First-principles data

Task: estimate the PBEsol result for the band of the O-H stretch of OH bonded to Si (3 modes per cell) at the reacting site after the step O-H* + HfCl4 → O-HfCl3* + HCl on fully OH-passivated Si(111) (one group on each first-layer atom) (slab model with a cell area of 1.2 nm²) (remark: not checked against measurements; an idealized termination; the product may have lower forms).
Answer: IR intensity per cell with the field normal to the surface 44 km/mol

Q: What does PBEsol give for the band of the O-H stretch of OH bonded to Ga (one mode per cell) at the reacting site after the step O-SiH2(NHtBu)* + H2O → O-SiH2(OH)* + tBuNH2 (earlier: SiH2(NHtBu)2 binds at O-H and loses NHtBu as tBuNH2) on amorphous InGaZnO4 with 6.9 OH per nm² (1.2 nm² cell) (remark: not checked against measurements; one small patch, and a learned potential made the glass; the product may have lower forms; rough, from few k-points)?
A: The IIR per cell (in-plane, x + y) is 53 km/mol.

Q: What does r2SCAN+rVV10 give for the band of the Hf-O stretch of OH bonded to Hf (mixed with the bend of OH bonded to Hf; the 3rd highest in wavenumber of 3 such; 2 modes per cell) at the reacting site before the step Hf-O-H* + GaMe3 → Hf-O-GaMe2* + CH4 (earlier: HfCl4 binds at O-H and loses Cl as HCl, then H2O replaces the grafted group's Cl with OH, releasing HCl (three times)) on alpha-cristobalite SiO2 (101) surface carrying 4.9 × 10¹⁴ single silanols/cm² (slab model with a cell area of 1.6 nm²) (remark: not checked against measurements)?
A: The IR intensity per cell with the field normal to the surface is 14 km/mol.

Task: estimate the PBEsol result for the band of the symmetric N-H stretch of weakly hydrogen-bonded NH2 bonded to Si (2 modes per cell) at the reacting site after the step N-H* + HfBr4 → N-HfBr3* + HBr on β-Si3N4(0001) with NH2 and NH coverages of 6.0 and 6.0 nm⁻² (slab model with a cell area of 1.5 nm²) (remark: not checked against measurements; the product may have lower forms; rough, from few k-points).
Answer: IIR per cell (in-plane, x + y) 790 km/mol

Q: What does PBEsol give for the band of the bend of OH bonded to two Al and Ti (mixed with the bend of OH bonded to two Al; the 3rd highest in wavenumber of 4 such; one mode per cell) at the reacting site after the step O-SiMe3* + TiCl4 → O-TiCl3* + SiMe3Cl (earlier: SiMe3(NMe2) binds at O-H and loses NMe2 as HNMe2) on hydroxylated α-Al2O3(0001) surface with 15.3 bridging OH groups per nm² (slab model with a cell area of 1.4 nm²) (remark: not checked against measurements; the product may have lower forms; rough, from few k-points)?
A: The IIR per cell (in-plane, x + y) is 180 km/mol.

Q: What does PBEsol give for the band of the rock of CH3 bonded to N (mixed with the antisymmetric N-C stretch of CH3 bonded to N; the 4th highest in wavenumber of 4 such; one mode per cell) at the reacting site after the step SiMe3(NMe2) → SiMe3* + NMe2* on bare Mo(110) surface (slab model with a cell area of 1.1 nm²) (remark: not checked against measurements; the product may have lower forms)?
A: The IR intensity per cell with the field normal to the surface is 0.0 km/mol.

Q: What does r2SCAN+rVV10 give for the band of the C-H stretch of CH3 bonded to N (the 4th highest in wavenumber of 4 such; one mode per cell) at the reacting site after the step Hf(NMe2)4 → Hf(NMe2)3* + NMe2* on p(2×2)-O on Ru(0001) at a quarter monolayer in hcp hollows (slab model with a cell area of 1.0 nm²) (remark: not checked against measurements; the product may have lower forms)?
A: The IR intensity per cell with the field normal to the surface is 2.5 km/mol.